Computed values

When LuFe$_2$HfO$_6$ (Pc, #7) is calculated with r²SCAN+U, the magnetic moment is 0.00 Bohr magnetons per atom.
We ran DFT (r2SCAN) on BaTiO$_3$ (barium titanate) (R$\bar{3}$m, #166) and found that its magnetic moment is 0.00 Bohr magnetons per atom.
We ran r²SCAN+U+rVV10 on Tl$_6$VI$_8$ (I4/mmm, #139) (remark: the magnetic order is undecided) and found that its magnetic moment is 0.20 Bohr magnetons per atom.
We ran r²SCAN+rVV10 on KGdTe$_4$ (P4/nbm, #125) and found that its magnetic moment is 0.00 Bohr magnetons per atom.
When Hf$_2$GeO$_6$ (P$\bar{1}$, #2) is calculated with DFT (PBE), the magnetic moment is 0.00 Bohr magnetons per atom.
When Na$_3$GaGeO$_5$ (P2$_1$/c, #14) is calculated with r²SCANh, the magnetic moment is 0.00 Bohr magnetons per atom.
We ran r²SCAN+U on Na$_2$Ba$_2$V$_3$F$_{12}$ (P$\bar{3}$, #147) and found that its magnetic moment is 0.00 Bohr magnetons per atom.
We ran DFT (r2SCAN) on PaCoAs2 (P4/nmm) (remark: the magnetic order is undecided) and found that its magnetic moment is 0.20 Bohr magnetons per atom.
We ran r²SCAN+rVV10 on RuVF$_6$ (R$\bar{3}$, #148) and found that its magnetic moment is 0.12 Bohr magnetons per atom.
When Hg$_3$CrO$_2$F$_6$ (R$\bar{3}$m, #166) is calculated with r²SCAN+U+rVV10 (remark: the magnetic order is undecided), the magnetic moment is 0.17 Bohr magnetons per atom.
We ran HSEsol on Rb$_2$GeTe$_2$S (C2/m, #12) and found that its magnetic moment is 0.00 Bohr magnetons per atom.
When NaNiGe (P2$_1$3, #198) is calculated with DFT (r2SCAN), the magnetic moment is 0.00 Bohr magnetons per atom.
When PtGaAl (F$\bar{4}$3m, #216) is calculated with DFT (r2SCAN), the magnetic moment is 0.00 Bohr magnetons per atom.
When CoSeI (Pmmn) is calculated with r²SCAN+rVV10 (remark: the magnetic order is undecided), the magnetic moment is 0.03 Bohr magnetons per atom.
We ran r²SCAN+U on Ca$_2$Ni$_5$O$_{12}$ (P$\bar{1}$, #2) and found that its magnetic moment is 0.00 Bohr magnetons per atom.
We ran r²SCAN0 on Cs$_2$TlScF$_6$ (Fm$\bar{3}$m, #225) and found that its magnetic moment is 0.00 Bohr magnetons per atom.
When Au$_3$Hg (R$\bar{3}$m, #166) is calculated with r²SCAN+rVV10, the magnetic moment is 0.00 Bohr magnetons per atom.
We ran r²SCAN+U on VSbO4 (I41md) and found that its magnetic moment is 0.33 Bohr magnetons per atom.
We ran DFT (PBE) on NaCuO$_2$ (sodium cuprate(III)) (C2/m, #12) and found that its magnetic moment is 0.00 Bohr magnetons per atom.
When Na$_3$O(CN) (R3m, #160) is calculated with DFT (r2SCAN), the magnetic moment is 0.00 Bohr magnetons per atom.
When RbRuO$_3$ (Pm$\bar{3}$m, #221) is calculated with DFT (r2SCAN), the magnetic moment is 0.00 Bohr magnetons per atom.
When K2CoVO4(OH) (P21) is calculated with r²SCAN+U, the magnetic moment is 0.00 Bohr magnetons per atom.
When CsLaCd$_2$S$_4$ (R$\bar{3}$m, #166) is calculated with r²SCAN+rVV10, the magnetic moment is 0.00 Bohr magnetons per atom.
We ran r²SCAN+rVV10 on Tl$_2$Mg$_3$Te$_4$ (P4$_2$/nnm, #134) and found that its magnetic moment is 0.00 Bohr magnetons per atom.